Computed values

Q: What does ωB97X-D3(BJ) give for gaseous Mo(OEt) (name: ethoxomolybdenum)?
A: The Hirshfeld charge on Mo is 0.28 e, the Hirshfeld charge on the ethoxy ligand is -0.28 e, the Hirshfeld spin density on Mo is 4.81 and the net Hirshfeld spin of the OC2H5 fragment is 0.19.

Q: What does ωB97X-D3(BJ) give for gaseous MoI⁻ (septet, anion of: molybdenum monoiodide)?
A: The Hirshfeld charge on Mo is -0.45 e, the Hirshfeld charge on I is -0.55 e, the Hirshfeld spin density on Mo is 5.81 and the Hirshfeld spin density on I is 0.19.

Q: What does ωB97X-D3(BJ) give for gaseous MoCp2Cl⁺ (singlet, cation of: chlorobis(cyclopentadienyl)molybdenum) (remark: a ground state's spin is unsure)?
A: The Hirshfeld charge on Mo is 0.55 e, the Hirshfeld (stockholder) charge per cyclopentadienyl fragment is 0.30 e and the Hirshfeld charge on Cl is -0.14 e.

Task: estimate the ωB97X-D3(BJ) result for gaseous MoF5Cl⁻ (doublet, anion of: chloropentafluoromolybdenum).
Answer: Hirshfeld charge on Mo 0.84 e, lowest Hirshfeld partial charge on any F atom -0.32 e, most positive Hirshfeld charge on a single F atom -0.26 e, Hirshfeld charge on Cl -0.36 e, Hirshfeld spin density on Mo 0.79 and minimum stockholder (Hirshfeld) spin population at an individual F atom -0.01

Task: estimate the ωB97X-D3(BJ) result for gaseous Mo(cod)(CO)2⁺ (doublet, cation of: dicarbonyl(1,5-cyclooctadiene)molybdenum).
Answer: Hirshfeld charge on Mo 0.57 e, Hirshfeld charge on the 1,5-cyclooctadiene ligand 0.34 e, Hirshfeld q_min(CO ligand) -0.02 e, most positive carbonyl ligand charge (Hirshfeld) 0.11 e, Hirshfeld spin density on Mo 0.81 and Hirshfeld spin population on the 1,5-cyclooctadiene ligand 0.06

Task: estimate the ωB97X-D3(BJ) result for gaseous MoBr2(CO)⁻ (quartet, anion of: dibromo(carbonyl)molybdenum).
Answer: Hirshfeld charge on Mo 0.18 e, net charge on each Br atom from Hirshfeld population analysis -0.41 e, total Hirshfeld charge of the carbon monoxide ligand -0.35 e, Hirshfeld spin density on Mo 2.58, Hirshfeld ρs per Br atom 0.13 and Hirshfeld spin population of the CO ligand 0.16

Task: estimate the ωB97X-D3(BJ) result for gaseous MoO2Cl2 (name: dichlorodioxomolybdenum).
Answer: Hirshfeld charge on Mo 0.89 e, net charge on each O atom from Hirshfeld population analysis -0.30 e and net charge on each Cl atom from Hirshfeld population analysis -0.15 e

Q: What does ωB97X-D3(BJ) give for gaseous MoClBr4⁺ (singlet, cation of: tetrabromochloromolybdenum) (remark: a ground state's spin is unsure)?
A: The Hirshfeld charge on Mo is 0.66 e, the Hirshfeld charge on Cl is -0.01 e, the lowest Hirshfeld partial charge on any Br atom is 0.06 e and the most positive Hirshfeld charge on a single Br atom is 0.17 e.

Q: What does ωB97X-D3(BJ) give for gaseous MoCl2(OMe)⁺ (triplet, cation of: dichloro(methoxo)molybdenum)?
A: The Hirshfeld charge on Mo is 0.90 e, the net charge on each Cl atom from Hirshfeld population analysis is -0.03 e, the methoxy group Hirshfeld charge q(OMe) is 0.16 e, the Hirshfeld spin density on Mo is 1.80, the Hirshfeld ρs per Cl atom is 0.11 and the Hirshfeld spin density on the methoxy group is -0.03.

Task: estimate the ωB97X-D3(BJ) result for gaseous MoO2FCl (name: chlorofluorodioxomolybdenum).
Answer: Hirshfeld charge on Mo 0.99 e, net charge on each O atom from Hirshfeld population analysis -0.30 e, Hirshfeld charge on F -0.23 e and Hirshfeld charge on Cl -0.15 e

Task: estimate the ωB97X-D3(BJ) result for gaseous Mo(EtCp)(CO)⁺ (triplet, cation of: carbonyl(ethylcyclopentadienyl)molybdenum).
Answer: Hirshfeld charge on Mo 0.59 e, EtCp ligand charge (Hirshfeld) 0.38 e, total Hirshfeld charge of the carbon monoxide ligand 0.03 e, Hirshfeld spin density on Mo 1.68, Hirshfeld spin population on the ethylcyclopentadienyl ligand 0.20 and Hirshfeld spin population of the CO ligand 0.13

Q: What does ωB97X-D3(BJ) give for gaseous Mo(tBu)Cl5⁺ (doublet, rearranged, cation of: (tert-butyl)pentachloromolybdenum)?
A: The Hirshfeld charge on Mo is 0.69 e, the lowest Hirshfeld partial charge on any Cl atom is -0.01 e, the most positive Hirshfeld charge on a single Cl atom is 0.04 e, the Hirshfeld spin density on Mo is 0.77, the minimum stockholder (Hirshfeld) spin population at an individual Cl atom is 0.01 and the maximum Hirshfeld spin population on a single Cl atom is 0.09.

Task: estimate the ωB97X-D3(BJ) result for gaseous MoO(OH)⁺ (triplet, cation of: hydroxooxomolybdenum).
Answer: Hirshfeld charge on Mo 1.27 e, net Hirshfeld charge on the single-atom oxygen ligand of the central molybdenum -0.21 e, net Hirshfeld charge of the hydroxide ligand -0.06 e, Hirshfeld spin density on Mo 1.95, spin population (Hirshfeld) of the terminal oxygen attached to the central molybdenum -0.05 and Hirshfeld spin population on the hydroxo ligand 0.10

Task: estimate the ωB97X-D3(BJ) result for gaseous Mo(NtBu)Cl2⁻ (doublet, anion of: (tert-butylimido)dichloromolybdenum) (remark: a ground state's spin is unsure).
Answer: Hirshfeld charge on Mo 0.17 e, sum of Hirshfeld atomic charges over the N-t-Bu ligand -0.38 e, net charge on each Cl atom from Hirshfeld population analysis -0.40 e, Hirshfeld spin density on Mo 0.93, integrated Hirshfeld spin density on the tert-butylimido ligand -0.04 and Hirshfeld ρs per Cl atom 0.06

Q: What does ωB97X-D3(BJ) give for gaseous MoCl4Br⁺ (singlet, cation of: bromotetrachloromolybdenum)?
A: The Hirshfeld charge on Mo is 0.75 e, the net charge on each Cl atom from Hirshfeld population analysis is 0.01 e and the Hirshfeld charge on Br is 0.20 e.

Q: What does ωB97X-D3(BJ) give for gaseous MoF4(OH) (name: tetrafluoro(hydroxo)molybdenum)?
A: The Hirshfeld charge on Mo is 1.04 e, the lowest Hirshfeld partial charge on any F atom is -0.29 e, the most positive Hirshfeld charge on a single F atom is -0.20 e, the net Hirshfeld charge of the hydroxide ligand is -0.10 e, the Hirshfeld spin density on Mo is 0.80 and the minimum stockholder (Hirshfeld) spin population at an individual F atom is 0.01.